Simulation summary

CdS(110) (F-43m) on CdSe(110) (F-43m); r2SCAN+rVV10 with HSE06 band edges; valence-band offset (film minus the substrate) -0.59 eV
ZrO2(001) (P42/nmc) on RbAu(100) (Pm-3m); r2SCAN+rVV10 with HSE06 band edges; valence-band offset (film minus the substrate) -3.35 eV; conduction-band offset (film minus the substrate) 2.16 eV
SrBi2Ta2O9(100) (Cmc21) on BiOCl(001) (P4/nmm); r2SCAN+rVV10 with HSE06 band edges; valence-band offset (film minus the substrate) 0.30 eV
RbSmSe2(10-11) (R-3m) on BaO(100) (Fm-3m); r2SCAN+rVV10 with HSE06 band edges (remark: 4f levels left out); valence-band offset (film minus the substrate) -0.86 eV; conduction-band offset (film minus the substrate) -1.58 eV